First-principles data

Compound, Symmetry, System, Method, Remark, Result
Ge(111) surface with Cl termination, -, "reaction SiH4(g) + Cl* → SiH3* + HCl(g) (exchange with a surface group; the two bonds swap partners) at a surface Ge atom, 1.25 nm² supercell", HSE06-D3(BJ)//r²SCAN+rVV10 with a ωB97M-V cluster correction, not checked against measurements, "precursor-state adsorption energy before reaction (negative = bound) -0.16 eV; energy of reaction between isolated reactants and isolated products 0.12 eV; pre-desorption reaction energy, from separated reactants to adsorbed products -0.06 eV; energy required to desorb the gaseous product 0.18 eV"
non-crystalline SiC hydrogenated to 42 at.% H (cell formula Si₄₀C₄₄H₆₀), -, "one CO molecule, bottleneck of one cell, d(center–nearest atom) = 1.23 Å in the unperturbed host, guest–host d_min = 1.87 Å for C···H", r²SCAN+rVV10, "not checked against measurements; the glass is a bond-switching model; for the intact gas, which may also react with the glass", "energy barrier for permeation from the gas phase to the highest saddle point on the most favourable path through the glass 0.86 eV; activation energy for diffusion, from the most stable site to the top of the easiest path through the glass 1.10 eV; zero-point contribution to the permeation barrier 0.05 eV"
Sr₂ZrO₄ in the Ruddlesden-Popper structure, -, no external stress, HSE06 on r²SCAN+rVV10 geometries, not checked against measurements, energy relative to 1 perovskite SrZrO3 + 1 rock-salt SrO 64.6 meV per formula unit
ML SnTe (structure type: SnS), -, "biaxial strain: +2%, polarization reversal: uniform, lattice: fixed", HSE06 on r²SCAN+rVV10 geometries, not checked against measurements; not at this method's own saddle, switching energy barrier 22.81 meV per 4-atom cell
a-Si₃N₄ with 4.3 NH₂/nm² and 4.3 NH/nm², -, "reaction N-H* + Hf(OiPr)4 → N-Hf(OiPr)3* + iPrOH (Hf(OiPr)4 = tetraisopropoxohafnium) at a full inhibitor layer of acetic acid (bound by AcOH + NH2* → C2H3O2* + NH3; 4.3 per nm²), less one molecule per cell,, 1.16 nm² periodic slab, gas held at 10 Pa", transition-state theory on r²SCAN+rVV10, not checked against measurements; crowded by its periodic images; its edge-sharing tetrahedra may be unusually reactive; one patch of a glass that a learned potential made; the slab has a lower form; with estimated vibrations, "Arrhenius activation energy for reaction from the adsorbed state (250 °C) 1.10 eV; log10 A (s⁻¹), reaction from the adsorbed state, 250 °C 13.1; log10 k_fwd (k_fwd in s⁻¹, adsorbed reactant) at 250 °C 2.5"
extra N atom on the S side of free-standing Janus monolayer MoSSe in the 2H phase, -, -, r²SCAN+rVV10, -, lowest-energy charge state for a mid-gap Fermi level 0.00 e
gaseous SiS2, -, name: silicon disulfide, CCSD(T)//ωB97X-D3(BJ), not checked against measurements, vertical electron affinity 0.66 eV; EA_adiab 1.81 eV; VDE (anion) 2.60 eV
clean Cu(111), -, "reaction [C5HF6O2]* + Ru(EtCp)2 → EtCp* + [C5HF6O2]Ru(EtCp)* (Ru(EtCp)2 = bis(ethylcyclopentadienyl)ruthenium) at a full inhibitor layer of hexafluoroacetylacetone (enol) (bound by Hhfac → C5HO2F6* + ½ H2; 2.7 per nm²), 1.48 nm² periodic slab, gas held at 10 Pa", transition-state theory on optB88-vdW//r²SCAN+rVV10, "not checked against measurements; from a constrained structure, not a true saddle; with estimated vibrations", "log10 k_fwd (k_fwd in s⁻¹, adsorbed reactant) at 250 °C -19.0"
"Si-N bond breaking by acid hydrolysis (H₃O⁺ in water, Si3N4 cluster model Si(OH)₃-NH₂)", -, "1 M etchant, 3 more waters treated explicitly, associative channel", DLPNO-CCSD(T)/CBS//B3LYP-D4 plus ωB97M-V/SMD solvation, this method missed its lab check; ωB97M-V's Si-N barriers are far below those from measured etch rates, activation free energy at 25 °C (largest rise from the reactants or any earlier minimum) 32.7 kJ/mol; log10 of the pseudo-first-order Eyring rate constant per bond in s⁻¹ at 25 °C and 1 mol/L etchant 7.1
amorphous oxide with a metal composition of In:Ga:Zn = 4:2:3, -, "O atom (bonded to 1 In and 3 Zn; 3.00 Å from the defect) at interstitial H (charge +1; as a hydroxyl; nearest metals Zn at 2.2 Å, Zn at 2.6 Å, In at 2.6 Å, In at 2.7 Å and In at 2.8 Å)", DFT (r2SCAN), "not checked against measurements; a learned potential made the glass; without the cell's charged background, about 0.2 eV higher per unit of positive charge; with the core hole its sign may differ", initial-state O 1s core-level binding energy shift relative to the O average in the defect-free film 0.24 eV; defect-induced initial-state shift in the O 1s binding energy of the same atom 0.31 eV
"Ge-doped t-Hf₀.₅Zr₀.₅O₂ (P42/nmc, 6.25% Ge on cation sites)", -, "epitaxially strained to the (111) plane of the polar phase at +1% biaxial strain, in its own lowest-energy orientation, single Hf₁₅Zr₁₅Ge₂O₆₄ SQS", HSE06 on r²SCAN+rVV10 geometries, "not checked against measurements; the tetragonal cell is distorted, and is tetragonal only on average", "HOMO energy relative to the polar Pca2_1 film, anion-aligned -0.11 eV; conduction band minimum relative to that of the polar Pca21 film (aligned at the anions) 0.28 eV"
α-cristobalite SiO2(101) with 4.9 Si-H per nm², -, "etch step (*O)3SiH + HF(g) + HF(g) → (*O)3SiF + HF(g) + H2(g) (HF replacing H, with a second HF as the proton's relay), 1.63 nm² cell", r²SCAN+rVV10, -, ZPE(TS) − ZPE(adsorbed reactant) -0.11 eV; ZPE correction to the transition-state energy relative to the separated reactants 0.04 eV; zero-point correction ΔE_ZPE to the adsorption energy of the co-adsorbed reactant pair 0.16 eV; zero-point contribution to ΔE_rxn from separated reactants to separated products -0.14 eV
dissociative electron attachment to gas-phase MoO₂Cl(OH) yielding O⁻ and MoOCl(OH), -, -, r²SCAN-D4//ωB97X-D3(BJ), not checked against measurements, 0 K thermochemical threshold energy 5.12 eV
monoclinic GaInO₄Zn, P2/m, "W dopant on an In site, ordered cation arrangement, at the In site with 6 O nearest neighbours, mean distance 2.19 Å, net magnetization 1 μB in charge state +2 and 2 μB in charge state +1", DFT (r2SCAN), one charge would lose its carrier to a band; such values missed their lab check, "Franck–Condon relaxation energy in charge state +2 after a vertical transition from charge state +1 0.81 eV; HR factor, q = +2, starting at the q = +1 geometry 17; effective phonon energy ħΩ in charge state +2, along the +2/+1 configuration coordinate 42 meV; effective phonon energy ħΩ in charge state +1, along the +2/+1 configuration coordinate 40 meV; PL band width W(0 K) for hole capture by the +1 state 0.47 eV"
amorphous oxide with a metal composition of In:Ga:Zn = 4:1:1, -, "O atom (bonded to 2 In and 2 Ga; 2.62 Å from the defect) at an O vacancy holding one H (charge -1; as H on metal; the missing O was bonded to 2 In and 2 Ga; nearest metals Ga at 1.8 Å, Ga at 2.2 Å, In at 2.3 Å, In at 2.3 Å and Ga at 3.4 Å)", DFT (r2SCAN), "not checked against measurements; a learned potential made the glass; the structure isn't a minimum in HSE06; it may ionize in a larger cell; metals trap two of the electrons, and in HSE06 such forms are almost never as stable as charge +1; without the cell's charged background, about 0.2 eV higher per unit of positive charge; with the core hole its sign may differ", initial-state O 1s core-level binding energy shift relative to the O average in the defect-free film 0.40 eV; defect-induced initial-state shift in the O 1s binding energy of the same atom 0.00 eV
the gas-phase dissociative ionization e⁻ + SiHBr → SiH + Br⁺ + 2 e⁻, -, -, CCSD(T)//ωB97X-D3(BJ), not checked against measurements, 0 K thermochemical threshold energy 15.37 eV